Calculated properties

Calculations on rutile TiO2 with 1 Ga for Ti and 1 P for Ti in 16 formula units (lowest arrangement found, stress-free, space group P1, the ideal rutile cell's axes a ≤ b, single domain at 0 K and fixed strain) with PBEsol (remark: the same calculation in r2SCAN+rVV10 missed its lab check; the rutile cell can't hold a distortion that may lower it; the cell is polar, so this may be a frozen ferroelectric's response; undoped rutile TiO2 comes out much too soft) yield a lowest principal static permittivity of 104, a middle principal static permittivity of 157 and a highest principal static permittivity of 172. With LDA, we obtain for a (101)-oriented TiO2/HfO2 superlattice in the rutile structure (1 and 3 cation planes in turn, stress-free, space group Pc, the ideal rutile cell's axes, single domain at 0 K and fixed strain) (remark: the same calculation in r2SCAN+rVV10 missed its lab check; the cell is polar, so this may be a frozen ferroelectric's response; undoped rutile TiO2 comes out much too soft) a lowest principal static permittivity of 31.4, a middle principal static permittivity of 35.5 and a highest principal static permittivity of 39.1. With LDA, we obtain for perovskite BaZrO3 with 1 Ga for Zr and 1 Nb for Zr in 8 formula units (lowest arrangement found, stress-free, space group C2/m, pseudocubic axes a ≤ b ≤ c, single domain at 0 K and fixed strain) (remark: the same calculation in r2SCAN+rVV10 missed its lab check) a lowest principal static permittivity of 46.9, a middle principal static permittivity of 52.1 and a highest principal static permittivity of 63.7. Calculations on a BaTiO3–BaZrO3 perovskite superlattice with (001) orientation (2 and 2 cation planes in turn, stress-free, space group Pnc2, pseudocubic axes a ≤ b, single domain at 0 K and fixed strain) with PBEsol (remark: the same calculation in r2SCAN+rVV10 missed its lab check; the cell is polar, so this may be a frozen ferroelectric's response) yield a lowest principal static permittivity of 31.0, a middle principal static permittivity of 37.3 and a highest principal static permittivity of 60.8.